* amorphous oxide with a metal composition of In:Ga:Zn = 1:3:2, O atom (neighbours Ga at 1.81 Å (which has 4 O), Zn at 1.99 Å (5 O), Zn at 2.03 Å (4 O)), defect-free, quenched sample 1, rearranged to a lower-energy structure, broadened by 1 eV, energy axis aligned to the experimental ZnO peak: LAK with a full core hole on r2SCAN geometries (remark: such values missed their lab check; a learned potential made the glass) O K-edge absorption onset at a cross section of 0.25 Mb 531.43 eV, normalized first moment of the O K-edge XAS spectrum over 528–548 eV 538.56 eV, energy position of peak 1 of 2 in the O K-edge X-ray absorption near-edge structure 533.7 eV, O K-edge XAS peak position (peak 2 of 2) 540.8 eV
* amorphous oxide with a metal composition of In:Ga:Zn = 1:2:1, O atom (neighbours Ga at 1.89 Å (which has 4 O), In at 2.14 Å (6 O), In at 2.18 Å (5 O), In at 2.47 Å (6 O)), defect-free, melt-quenched sample 4, broadened by 1 eV, energy scale aligned to the experimental peak of ZnO: r2SCAN with a full core hole (remark: such values missed their lab check; a learned potential made the glass) O K-edge absorption onset at a cross section of 0.25 Mb 531.99 eV, normalized first moment of the O K-edge XAS spectrum over 528–548 eV 538.23 eV, energy position of peak 1 of 2 in the O K-edge X-ray absorption near-edge structure 533.5 eV, O K-edge XAS peak position (peak 2 of 2) 538.1 eV
* amorphous oxide with a metal composition of In:Ga:Zn = 4:1:1, O atom (neighbours Zn at 1.92 Å (which has 5 O), In at 2.00 Å (5 O), In at 2.06 Å (6 O)), defect-free, melt-quenched sample 2, broadened by 1 eV, energy scale aligned to the experimental peak of ZnO: r2SCAN with a full core hole (remark: such values missed their lab check; a learned potential made the glass) O K-edge absorption onset at a cross section of 0.25 Mb 531.51 eV, normalized first moment of the O K-edge XAS spectrum over 528–548 eV 538.79 eV, energy position of peak 1 of 3 in the O K-edge X-ray absorption near-edge structure 533.0 eV, O K-edge XAS peak position (peak 2 of 3) 535.7 eV, photon energy at the 3rd of 3 O K-edge absorption maxima 544.2 eV
* amorphous oxide with a metal composition of In:Ga:Zn = 3:1:2, O atom (neighbours Zn at 1.96 Å (which has 4 O), Zn at 2.05 Å (4 O), In at 2.11 Å (5 O), In at 2.31 Å (6 O)), defect-free, melt-quenched sample 1, broadened by 1 eV, energy scale aligned to the experimental peak of ZnO: LAK with a full core hole on r2SCAN geometries (remark: such values missed their lab check; a learned potential made the glass) O K-edge absorption onset at a cross section of 0.25 Mb 531.53 eV, normalized first moment of the O K-edge XAS spectrum over 528–548 eV 538.52 eV, energy position of peak 1 of 4 in the O K-edge X-ray absorption near-edge structure 534.6 eV, O K-edge XAS peak position (peak 2 of 4) 537.8 eV, photon energy at the 3rd of 4 O K-edge absorption maxima 540.4 eV, O K-edge XANES peak energy (peak 4 of 4) 547.0 eV